Calculated properties

Ag2Te3 (space group Immm)
functional: r2SCAN+rVV10
real part of the dielectric function at 633 nm: -7.2
imaginary permittivity ε″ at 633 nm: 2.9

Zr2CuAu (space group No. 99)
functional: r²SCAN
4d orbital population per Zr atom (occupied states): 3.1
Zr 4d-band center vs. E_F (occupied states): -1.76 eV
3d orbital population per Cu atom (occupied states): 9.7
Cu 3d-band center vs. E_F (occupied states): -3.17 eV
5d orbital population per Au atom (occupied states): 9.5
Au 5d-band center vs. E_F (occupied states): -5.38 eV

PdSeS (space group No. 12)
functional: r²SCAN
free-carrier plasma frequency: 0.72 eV
root-mean-square Fermi velocity: 3.01 ×10⁵ m/s
ρ_0 × λ: 318 ×10⁻¹⁶ Ω m²
minimum plasma frequency: 0.51 eV
largest principal plasma frequency: 0.94 eV
ρλ along the most favorable axis: 218 ×10⁻¹⁶ Ω m²

C10H8MnO6 (space group No. 15)
functional: r2SCAN+rVV10
principal component of the electric field gradient at the manganese site: -4.16 ×10²¹ V/m²
Mn quadrupolar asymmetry parameter η_Q: 0.84
size of the Mn NMR quadrupolar coupling C_Q: 33.2 MHz
highest nuclear quadrupole resonance frequency of manganese: 9.02 MHz

NiHf3S6 (space group No. 148)
functional: r²SCAN
principal component of the electric field gradient at the nickel site: 1.14 ×10²¹ V/m²
Ni quadrupolar asymmetry parameter η_Q: 0.34
size of the Ni NMR quadrupolar coupling C_Q: 4.45 MHz
highest nuclear quadrupole resonance frequency of nickel: 2.27 MHz
principal component of the electric field gradient at the sulfur site: 3.72 ×10²¹ V/m²
S quadrupolar asymmetry parameter η_Q: 0.38

Ag3ZrCl7 (space group No. 8)
functional: r2SCAN+rVV10
average Bader volume of Ag: 21.8 Å3
average Bader volume of Zr: 11.8 Å3
average Bader volume of Cl: 28.7 Å3

Li2CrZr2S6 (space group C2/m)
functional: r²SCAN
average Bader volume of Li: 3.7 Å3
average Bader volume of Cr: 9.8 Å3
average Bader volume of Zr: 12.6 Å3
average Bader volume of S: 27.3 Å3

Ni7Pt5 (space group C222)
functional: r²SCAN
magnetization M: 0.59 μB per atom

HfVCr (space group No. 74)
functional: r²SCAN
worst-axis ρ_0λ: 11.7 ×10⁻¹⁶ Ω m²

V5Al8 (space group Fmm2)
functional: r²SCAN
V/N: 15.1 A^3/atom

MnS2 (manganese disulfide) (space group No. 12)
functional: r2SCAN+rVV10
effective mass of electrons in the layer plane: 0.76 m_e
n-type DOS effective mass: 1.7 m_e
effective DOS N_c (T = 300 K): 5.6e+19 cm^-3
energy difference from the first conduction band to the next with the same spin: 0.16 eV
hole effective mass: 0.59 m_e
intralayer hole effective mass: 0.41 m_e

La5Al2Ge2 (space group No. 64)
functional: r²SCAN
reflectivity (450 nm): 49 %
reflectivity (550 nm): 50 %
reflectivity (633 nm): 50 %
reflectivity (650 nm): 50 %

C23H24Cl2CoN5O2P (space group No. 1)
functional: r2SCAN+rVV10
electron effective mass at 8° from the a axis: 10 m_e
conduction-band effective mass 18° off the ac-plane normal: 28 m_e

TlPbTiBr6 (space group No. 1)
functional: r2SCAN+U+rVV10
abs(m_spin) on Ti (SOC): 0.87 Bohr magnetons
total spin moment M_spin with spin–orbit coupling (SOC): 1.00 μB per formula unit

Ni9PdAl2 (space group P4/mmm)
functional: r²SCAN
CIELAB lightness L*: 85
a*: -1
color parameter b*: 3
CIELAB chroma C*: 3

Ca2HfPt4Ga3 (space group No. 115)
functional: r²SCAN
average Bader volume of Ca: 13.6 Å3
average Bader volume of Hf: 14.8 Å3
average Bader volume of Pt: 26.2 Å3
average Bader volume of Ga: 15.4 Å3